Calculated properties

Formula	Symmetry	Theory	Result
(BBrCl₂)(BBr₃)	Pm, no. 6	r2SCAN+rVV10 shifted to the HSE06 gap	refractive index in the long-wavelength limit 1.75; ion-clamped dielectric constant 3.05; refractive index n (λ = 589 nm) 1.78; static electronic birefringence 0.243; birefringence at a wavelength of 589 nm 0.266; Abbe number V_d 34
ScHf2Cu4Ge4	Immm	DFT-r2SCAN	ε_2^inter(3 eV) 19; ε_2^inter(5 eV) 10
NiAuIn₂	P-3m1, no. 164	DFT-r2SCAN	ε_2^inter(0.5 eV) 36; ε_2^inter(0.75 eV) 38; ε_2^inter(1 eV) 31; ε_2^inter(1.25 eV) 20; ε_2^inter(1.5 eV) 16; ε_2^inter(2 eV) 16
Zr2Pd5Pt5	C2/m	DFT-r2SCAN	closest Pd–Pd contact distance 2.78 Å; closest Pt–Pt contact distance 2.78 Å; Pd–Pt nearest-neighbor distance 2.79 Å; Zr–Pd nearest-neighbor distance 2.79 Å; Zr–Pt nearest-neighbor distance 2.79 Å